formula & system & method & remark & result \\
\hline
W–O bond cleavage in WO$_{2}$(OH)-OWO$_{2}$OH (a cluster model of WO$_{3}$) by H$_{3}$PO$_{4}$ in aqueous solution & 6 extra explicit H2O, [etchant] = 1 M, incoming ligand coordinates to the metal first & ωB97M-V/SMD//B3LYP-D4 & this method missed its lab check; the vibrations don't confirm a saddle; includes the metal's uptake of water; the metal may hold too few waters; forms with a further bridge, which can be much lower, were left out & electronic energy of the second transition state relative to the separated reactants (W-O breaks) -108.6 kJ/mol \\
aqueous cleavage of the Si-O bond of SiF$_{3}$-OSi(CH$_{3}$)$_{3}$ (a cluster model of a silylated oxide or low-k film) by water & 3 additional explicit water molecules, pure water, associative mechanism & ωB97M-V/SMD//B3LYP-D4 & this method missed its lab check & electronic energy of the second transition state relative to the separated reactants (H transfer) -23.9 kJ/mol \\
H$_{3}$O⁺-assisted cleavage of the Si–O bond by HF in water for the Si(GeH$_{3}$)$_{3}$-OH cluster model of SiGe & reactants plus 3 explicit H2O, preformed etchant complex conc. 1 M, associative mechanism & ωB97M-V/SMD//B3LYP-D4 & this method missed its lab check; no saddle was found, so a constrained structure stands in for it & electronic energy of the second transition state relative to the separated reactants (Si-O breaks) -18.9 kJ/mol \\
the aqueous oxidation of the Si-C bond of Si(OH)F2-CH3 (a cluster model of a low-k organosilicate) by H2SO5 & 3 further explicit waters, etchant at 1 mol/L, its parts already together, multistep oxidation & ωB97M-V/SMD//B3LYP-D4 & this method missed its lab check; probably too high, as this functional overestimates saddles with a long O-O bond & electronic energy of the second transition state relative to the separated reactants (C-O forms, Si-C breaks, O-O breaks and 2 H transfers) 112.0 kJ/mol \\
Si–O bond cleavage in Si(OSiH$_{3}$)$_{2}$(OH)-OH (a cluster model of SiO$_{2}$) by HF in aqueous solution & 3 additional explicit H₂O, etchant at 1 mol L⁻¹, associative reaction path & ωB97M-V/SMD//B3LYP-D4 & this method missed its lab check & electronic energy of the second transition state relative to the separated reactants (3 H transfers) -12.8 kJ/mol; electronic energy of the third intermediate relative to the separated reactants (adduct) -44.5 kJ/mol \\